DFT results

| Crystal | System | Theory | Remark | Result |
|---|---|---|---|---|
| rutile TiO$_2$ with 2 Ti replaced by Al and 1 oxygen vacancy in a supercell of 16 formula units | min-energy config. found, (110) film, 50% of full strain to RuO$_2$ lattice, SG Cm, ideal rutile axes, a ≤ b | PBEsol on r²SCAN+rVV10 geometries | not checked against measurements; the rutile cell can't hold a distortion that may lower it; for one orientation of the dopants | mean Z*$_{aa}$(Al) 3.95 e; average Born dynamical charge of Al along b 3.95 e; average Born effective charge of Al along the c axis 3.49 e; mean Z*$_{aa}$(Ti) 5.56 e; average Born dynamical charge of Ti along b 5.56 e; average Born effective charge of Ti along the c axis 6.81 e |
| Al/F co-doped SrTiO$_3$ perovskite (1 Al replacing Ti and 1 F replacing O per 4 f.u.) | lowest-energy configuration found, zero stress, space group P4, pseudocubic axes with a ≤ b ≤ c | PBEsol on r²SCAN+rVV10 geometries | not checked against measurements | mean Z*$_{aa}$(Al) 4.07 e; average Born dynamical charge of Al along b 4.07 e; average Born effective charge of Al along the c axis 3.38 e; mean Z*$_{aa}$(O) -2.93 e; average Born dynamical charge of O along b -2.93 e; average Born effective charge of O along the c axis -2.71 e |
| perovskite BaTiO$_3$ with 2 Al substituting for Ti and 1 O vacancy per 8 formula units | most favorable arrangement found, cell and ions relaxed, space group P4mm, referred to pseudo-cubic axes a ≤ b ≤ c | PBEsol on r²SCAN+rVV10 geometries | not checked against measurements | mean Z*$_{aa}$(Al) 4.19 e; average Born dynamical charge of Al along b 4.19 e; average Born effective charge of Al along the c axis 2.16 e; mean Z*$_{aa}$(O) -2.98 e; average Born dynamical charge of O along b -2.98 e; average Born effective charge of O along the c axis -2.66 e |
| rutile TiO2 with 2 Al for Ti and 1 O vacancy in 16 formula units | lowest arrangement found, (110) film strained 50% of the way to the lattice of IrO2, space group Cm, the ideal rutile cell's axes a ≤ b | PBEsol on r²SCAN+rVV10 geometries | not checked against measurements; the rutile cell can't hold a distortion that may lower it; for one orientation of the dopants | mean Z*$_{aa}$(Al) 3.97 e; average Born dynamical charge of Al along b 3.97 e; average Born effective charge of Al along the c axis 3.50 e; mean Z*$_{aa}$(Ti) 5.56 e; average Born dynamical charge of Ti along b 5.56 e; average Born effective charge of Ti along the c axis 6.65 e |
| TiO$_2$ (anatase, 8 f.u.) with 2 of the Ti sites occupied by Al and 1 of the O sites vacant | lowest arrangement found, (001) film at 0% biaxial strain, space group P-1, the ideal anatase cell's axes a ≤ b | PBEsol on r²SCAN+rVV10 geometries | not checked against measurements; the anatase cell is partly reconstructed | mean Z*$_{aa}$(Al) 3.39 e; average Born dynamical charge of Al along b 2.79 e; average Born effective charge of Al along the c axis 3.63 e; mean Z*$_{aa}$(Ti) 5.12 e; average Born dynamical charge of Ti along b 5.16 e; average Born effective charge of Ti along the c axis 4.95 e |
| rutile TiO$_2$ codoped with 2 Al_Ti and 2 F_O per 8 f.u. | lowest in energy of the arrangements tried, relaxed to σ$_{ij}$ = 0, Cm space group, indexed on the ideal rutile cell with a ≤ b | PBEsol on r²SCAN+rVV10 geometries | not checked against measurements | mean Z*$_{aa}$(Al) 3.72 e; average Born dynamical charge of Al along b 3.72 e; average Born effective charge of Al along the c axis 3.47 e; mean Z*$_{aa}$(Ti) 5.18 e; average Born dynamical charge of Ti along b 5.18 e; average Born effective charge of Ti along the c axis 6.70 e |
| rutile TiO$_2$ with 2 Ti replaced by Al and 1 oxygen vacancy in a supercell of 8 formula units | most stable candidate in the search, (101) layer of P1 symmetry locked in plane to the MoO$_2$ lattice, rutile prototype axes | PBEsol on r²SCAN+rVV10 geometries | not checked against measurements | mean Z*$_{aa}$(Al) 3.34 e; average Born dynamical charge of Al along b 3.53 e; average Born effective charge of Al along the c axis 3.58 e; mean Z*$_{aa}$(Ti) 4.51 e; average Born dynamical charge of Ti along b 4.77 e; average Born effective charge of Ti along the c axis 6.26 e |
| Al/V co-substituted rutile TiO$_2$ (1 Al and 1 V per 8 f.u., each replacing one Ti) | most stable ordering identified (P1), optimized at zero stress, undistorted rutile axes labeled so that a ≤ b | PBEsol on r²SCAN+rVV10 geometries | not checked against measurements | mean Z*$_{aa}$(Al) 3.51 e; average Born dynamical charge of Al along b 3.28 e; average Born effective charge of Al along the c axis 4.32 e; mean Z*$_{aa}$(O) -2.68 e; average Born dynamical charge of O along b -2.71 e; average Born effective charge of O along the c axis -3.25 e |
| perovskite SrTiO$_3$ with 2 Al substituting for Ti and 1 O vacancy per 8 formula units | lowest arrangement found, stress-free, space group Amm2, pseudocubic axes a ≤ b ≤ c | PBEsol on r²SCAN+rVV10 geometries | not checked against measurements; its symmetry isn't settled | mean Z*$_{aa}$(Al) 4.09 e; average Born dynamical charge of Al along b 4.09 e; average Born effective charge of Al along the c axis 2.12 e; mean Z*$_{aa}$(O) -2.96 e; average Born dynamical charge of O along b -2.96 e; average Born effective charge of O along the c axis -2.97 e |
| rutile TiO$_2$ with 2 Ti replaced by Al and 1 oxygen vacancy in a supercell of 16 formula units | lowest-energy configuration found, (001) film under +2% biaxial strain, space group Cm, ideal rutile axes with a ≤ b | PBEsol on r²SCAN+rVV10 geometries | not checked against measurements; the rutile cell can't hold a distortion that may lower it | mean Z*$_{aa}$(Al) 3.90 e; average Born dynamical charge of Al along b 3.90 e; average Born effective charge of Al along the c axis 3.51 e; mean Z*$_{aa}$(Ti) 5.26 e; average Born dynamical charge of Ti along b 5.26 e; average Born effective charge of Ti along the c axis 7.10 e |
| anatase-phase TiO$_2$ in which 4 Al and 4 Ta replace Ti atoms in a cell of 8 formula units | space group P2/c, lowest-energy configuration sampled, fully relaxed at zero pressure, a ≤ b in the parent anatase frame | PBEsol on r²SCAN+rVV10 geometries | not checked against measurements | mean Z*$_{aa}$(Al) 3.74 e; average Born dynamical charge of Al along b 3.74 e; average Born effective charge of Al along the c axis 3.32 e; mean Z*$_{aa}$(Ta) 5.47 e; average Born dynamical charge of Ta along b 5.47 e; average Born effective charge of Ta along the c axis 5.81 e |